Calculated properties

Sc₂Pt₆B (space group Fm-3m) / DFT-LDA / lowest optical phonon at the zone centre (negative if imaginary): 77.98 cm⁻¹
MnCo5Ga2 (space group I4/mmm), -2% biaxial strain in the (110) plane / DFT (PBEsol) / density of states within about 0.2 eV of the Fermi level: 0.873 states/eV per atom / spin polarisation near the Fermi level: -39.77 % / largest spin moment on one atom: 2.688 μB / energy relative to the unstrained cell: 5.440 meV/atom / mean in-plane stress, positive in tension: -3.341 GPa
C10H10Cl2HgN6O2 (space group P-1), at 1.5 GPa / DD-RSH-CAM / computed smallest direct gap: 5.130 eV
Zn2PAs3 (space group Cmc21) / r2SCAN meta-GGA / electron effective mass: 0.36 m_e
YbB₁₂ (space group Fm-3m), using the PuB₁₂ cell parameters / r2SCAN meta-GGA (remark: without LO-TO splitting) / highest zone-center phonon: 1057 cm-1
GaB2As2Sb (space group Imm2) / r2SCAN meta-GGA / density of states within about 0.2 eV of the Fermi level: 0.070 states/eV per atom
MoCo₂ (space group I4₁/amd), using the TaCo₂ cell parameters / r2SCAN meta-GGA / density of states within about 0.4 eV of the Fermi level: 0.990 states/eV per atom / spin polarisation near the Fermi level: -7.49 % / largest spin moment on one atom: 1.272 μB
FeCoPt2Ni2 (space group P-6m2), at 2 GPa / DFT (PBEsol) / lattice constant a: 4.045 Å / lattice constant c: 5.178 Å / density: 14.08 g/cm³ / mean distance to the nearest neighbour: 2.416 Å / shortest distance from Ni to its first shell of neighbours: 2.336 Å / longest distance from Ni to its first shell of neighbours: 2.673 Å
C11b Cr₂Al (space group I4/mmm), ε_[100] = +1%, uniaxial / HSE06 hybrid DFT / density of states within about 0.2 eV of the Fermi level: 0.479 states/eV per atom / mean Fermi velocity: 4.783 10⁵ m/s
CVMo (space group P3m1) / DFT (PBEsol) / formation energy: -0.3 eV/atom
Zr4Nb4Mo (space group I4/mmm) / r2SCAN meta-GGA / volume: 20 Å³/atom
Ni₂AgSn (space group Amm2) / r2SCAN meta-GGA / reflectance at 589 nm: 50.06 % / refractive index at 589 nm: 2.232 / extinction coefficient at 589 nm: 2.726 / refractive index at 193 nm: 1.465 / extinction coefficient at 193 nm: 1.992
BaSrY2O5 (space group P-1), P-1 order with 100% unlike pairs / DFT-LDA (remark: doubtful: it includes the strain energy of another functional's geometry) / formation energy: -3.5 eV/atom
HfZrO₄ (space group Cmmm) / r2SCAN meta-GGA / shear modulus (Hill average): 105.3 GPa / Young's modulus (Hill average): 273.2 GPa / Poisson's ratio (Hill average): 0.297 / longitudinal speed of sound in a polycrystal: 7.064 km/s / transverse speed of sound in a polycrystal: 3.796 km/s
BeCdHgS₃ (space group P3m1) / DFT (PBEsol) / lowest optical phonon at the zone centre (negative if imaginary): 28.99 cm⁻¹
CdZn₃Se₄ (space group P-4m2) / BLYP / bulk modulus: 54 GPa